Calculated properties

Q: What does r2SCAN give for the Fe-Zn-Al compound Fe5ZnAl2 (No. 139)?
A: The lightness (L*) is 77, the CIE a* is 1, the b* coordinate in CIELAB colour space is 2 and the chroma C* is 2.

Q: What does r2SCAN give for the Fe-Ni-Zn compound FeNi2Zn (No. 47)?
A: The lightness (L*) is 80, the CIE a* is 1, the b* coordinate in CIELAB colour space is -1 and the chroma C* is 2.

Q: What does r2SCAN give for ordered LaMg0.5Zn1.5 (No. 164)?
A: The lightness (L*) is 84, the CIE a* is 0.00, the b* coordinate in CIELAB colour space is 4 and the chroma C* is 4.

Task: estimate the r2SCAN result for the La-Co-Pt compound La4CoPt (No. 15).
Answer: lightness (L*) 75, CIE a* -1, b* coordinate in CIELAB colour space 0.00 and chroma C* 1

Task: estimate the r2SCAN+rVV10 result for Hg2AsF6 (No. 12).
Answer: lightness (L*) 67, CIE a* 0.00, b* coordinate in CIELAB colour space 1 and chroma C* 1

Task: estimate the r2SCAN result for Sc6As3PS2 (No. 12).
Answer: lightness (L*) 65, CIE a* -1, b* coordinate in CIELAB colour space -2 and chroma C* 2

Q: What does r2SCAN give for the Pt-Al compound Pt3Al (No. 140)?
A: The lightness (L*) is 81, the CIE a* is -1, the b* coordinate in CIELAB colour space is -4 and the chroma C* is 4.

Q: What does r2SCAN+U give for strontium zinc iron oxide (Sr2ZnFeO6) (No. 225)?
A: The lightness (L*) is 65, the CIE a* is 2, the b* coordinate in CIELAB colour space is 12 and the chroma C* is 12.

Q: What does r2SCAN give for the Ba-Ag-Sn compound BaAg6Sn2 (No. 123)?
A: The lightness (L*) is 82, the CIE a* is -3, the b* coordinate in CIELAB colour space is 3 and the chroma C* is 4.

Q: What does r2SCAN give for La2RhIrIn4 (Amm2)?
A: The lightness (L*) is 76, the CIE a* is 0.00, the b* coordinate in CIELAB colour space is 0.00 and the chroma C* is 1.

Q: What does r2SCAN give for the Au-Zn-In compound Au6Zn8In (No. 148)?
A: The lightness (L*) is 84, the CIE a* is 5, the b* coordinate in CIELAB colour space is 2 and the chroma C* is 5.

Q: What does r2SCAN give for barium palladium arsenide (BaPd2As2) (No. 11)?
A: The lightness (L*) is 73, the CIE a* is 4, the b* coordinate in CIELAB colour space is 29 and the chroma C* is 29.